DFT results

When F-adatom-covered TiSi(210) (Si-terminated, axes b < c < a) (surface cell area 0.97 nm²) is calculated with rev-vdW-DF2 (remark: not checked against measurements; lies above a mixture of thinner and denser layers in rev-vdW-DF2), the mean formation energy per adsorbate at 6.2 per nm², against F2(g) is -3.89 eV, the mean formation energy per adsorbate at 8.2 per nm², against F2(g) is -3.81 eV, the mean formation energy per adsorbate at 10.3 per nm², against F2(g) is -3.76 eV and the mean formation energy per adsorbate at 12.3 per nm², against F2(g) is -3.74 eV.
When EtCp/Ir(111) (surface cell area 1.61 nm²) is calculated with RPBE//rev-vdW-DF2 (remark: not checked against measurements), the integral formation energy per adsorbate at 0.6 nm⁻², CH4(g)/H2(g) references is 7.28 eV, the integral formation energy per adsorbate at 1.2 nm⁻², CH4(g)/H2(g) references is 7.41 eV, the integral formation energy per adsorbate at 1.9 nm⁻², CH4(g)/H2(g) references is 7.52 eV, the integral formation energy per adsorbate at 2.5 nm⁻², CH4(g)/H2(g) references is 7.59 eV and the integral formation energy per adsorbate at 3.1 nm⁻², CH4(g)/H2(g) references is 8.22 eV.
When SiH adlayer on the Mo(110) surface (surface cell area 1.12 nm²) is calculated with rev-vdW-DF2 (remark: the surface itself rearranges), the integral formation energy per adsorbate at 15.2 nm⁻², SiH4(g)/H2(g) references is -0.90 eV.
We ran r2SCAN+rVV10//rev-vdW-DF2 on adsorbed layer of Si atoms on Rh(111) (surface cell area 1.01 nm²) (remark: the slab's lower magnetic state isn't used) and found that its integral formation energy per adsorbate at 1.0 nm⁻², SiH4(g)/H2(g) references is -1.54 eV, its integral formation energy per adsorbate at 4.0 nm⁻², SiH4(g)/H2(g) references is -1.48 eV, its integral formation energy per adsorbate at 6.0 nm⁻², SiH4(g)/H2(g) references is -1.45 eV, its integral formation energy per adsorbate at 7.9 nm⁻², SiH4(g)/H2(g) references is -1.41 eV, its integral formation energy per adsorbate at 9.9 nm⁻², SiH4(g)/H2(g) references is -1.35 eV and its integral formation energy per adsorbate at 11.9 nm⁻², SiH4(g)/H2(g) references is -1.22 eV.
We ran r2SCAN+rVV10//rev-vdW-DF2 on adsorbed layer of Cl atoms on Ru(0001) (surface cell area 1.02 nm²) (remark: a forced packing, past saturation) and found that its mean formation energy per adsorbate at 12.8 per nm², against Cl2(g) is -1.65 eV.
We ran rev-vdW-DF2 on SiH3-covered Ni/Si-terminated NiSi(010) (b < a < c setting) (surface cell area 1.16 nm²) (remark: not checked against measurements) and found that its integral formation energy per adsorbate at 3.5 nm⁻², SiH4(g)/H2(g) references is -0.92 eV, its integral formation energy per adsorbate at 4.3 nm⁻², SiH4(g)/H2(g) references is -0.91 eV, its integral formation energy per adsorbate at 5.2 nm⁻², SiH4(g)/H2(g) references is -0.89 eV and its integral formation energy per adsorbate at 6.9 nm⁻², SiH4(g)/H2(g) references is -0.72 eV.
We ran rev-vdW-DF2 on an atomic Br adlayer on the Sc/Si-terminated ScSi(010) surface (c < a < b) (surface cell area 1.16 nm²) (remark: not checked against measurements; the program warned about an electronic state) and found that its mean formation energy per adsorbate at 0.9 per nm², against Br2(g) is -3.12 eV, its mean formation energy per adsorbate at 2.6 per nm², against Br2(g) is -3.06 eV, its mean formation energy per adsorbate at 3.4 per nm², against Br2(g) is -3.05 eV, its mean formation energy per adsorbate at 5.2 per nm², against Br2(g) is -2.89 eV, its mean formation energy per adsorbate at 6.0 per nm², against Br2(g) is -2.81 eV and its mean formation energy per adsorbate at 6.9 per nm², against Br2(g) is -2.75 eV.
We ran rev-vdW-DF2 on an atomic carbon overlayer on the Mo/Si-terminated tetragonal MoSi2(110) surface (surface cell area 1.25 nm²) (remark: not checked against measurements; the surface itself rearranges; may be far too high, as forms that rebuild the surface were set aside) and found that its integral formation energy per adsorbate at 8.8 nm⁻², CH4(g)/H2(g) references is 2.26 eV.
When Al(CH3)/NiAl(110), Al/Ni-terminated surface (surface cell area 0.94 nm²) is calculated with rev-vdW-DF2 (remark: not checked against measurements; the surface itself rearranges), the ΔE_f per adsorbate at 10.7 nm^-2 vs. Al(s), CH4(g), H2(g), mean is 0.22 eV.
When an adlayer of atomic F on Si-terminated C54-TiSi2(111) (1.36 nm² cell) is calculated with RPBE//rev-vdW-DF2 (remark: not checked against measurements), the mean formation energy per adsorbate at 0.7 per nm², against F2(g) is -3.69 eV.
When SiH3-covered Ni-terminated δ-Ni2Si(100), indexed with b < a < c (surface cell area 1.05 nm²) is calculated with rev-vdW-DF2 (remark: not checked against measurements), the integral formation energy per adsorbate at 1.0 nm⁻², SiH4(g)/H2(g) references is -1.87 eV, the integral formation energy per adsorbate at 1.9 nm⁻², SiH4(g)/H2(g) references is -1.89 eV, the integral formation energy per adsorbate at 2.9 nm⁻², SiH4(g)/H2(g) references is -1.57 eV, the integral formation energy per adsorbate at 3.8 nm⁻², SiH4(g)/H2(g) references is -1.42 eV, the integral formation energy per adsorbate at 4.8 nm⁻², SiH4(g)/H2(g) references is -1.32 eV and the integral formation energy per adsorbate at 5.7 nm⁻², SiH4(g)/H2(g) references is -1.12 eV.
When OH adlayer on the Cu(111) surface (surface cell area 0.9 nm²) is calculated with rev-vdW-DF2, the integral formation energy per adsorbate at 1.1 nm⁻², H2O(g)/H2(g) references is -0.09 eV, the integral formation energy per adsorbate at 4.4 nm⁻², H2O(g)/H2(g) references is -0.01 eV, the integral formation energy per adsorbate at 6.7 nm⁻², H2O(g)/H2(g) references is 0.00 eV, the integral formation energy per adsorbate at 8.9 nm⁻², H2O(g)/H2(g) references is 0.00 eV, the integral formation energy per adsorbate at 13.3 nm⁻², H2O(g)/H2(g) references is 0.27 eV and the integral formation energy per adsorbate at 14.4 nm⁻², H2O(g)/H2(g) references is 0.39 eV.